Calculated properties

DFT (r2SCAN) gives orthorhombic Mg₂ScO₂(BO₃) (Pbam) a bulk elastic modulus of 152 GPa.
DFT (r2SCAN) predicts that orthorhombic Ba₂Sr₂Ca₂H₇Cl₄F (Pmm2) has a density of 3.42 g/cm³, an E_hull (compound itself excluded from the hull) of 40 meV/atom and a cohesion energy of 3.61 eV per atom.
r²SCAN+rVV10 gives the (01-11) surface of RaPb2TeSe2 (P-3m1) a specific surface energy of 0.4 J m⁻².
DFT (r2SCAN) gives monoclinic Sr₆CuNi₄O₁₅ (C2) an E_form of -2.0 eV per atom.